| Formula | Space group | Case | Functional | Remark | Result |
|---|---|---|---|---|---|
| tetragonal Pb₂TaSnO₆ | #123 | - | PBEsol | - | DOS within ~0.2 eV of EF 0.362 states/eV per atom |
| tetragonal InBP₂ | #115 | - | LDA | - | DOS within ~0.2 eV of EF 0.083 states/eV per atom; VRH shear modulus G 50.13 GPa; VRH-averaged elastic modulus E 129.7 GPa; C11 165.7 GPa; C12 65.17 GPa; C13 71.20 GPa |
| monoclinic Pt₃Cd₃SnSb | #6 | ε_biax = -2% in the (100) plane | PBE | doubtful | DOS within ~0.2 eV of EF 0.280 states/eV per atom |
| cubic perovskite sodium antimonate | - | - | LDA | doubtful | DOS within ~0.2 eV of EF 0.032 states/eV per atom |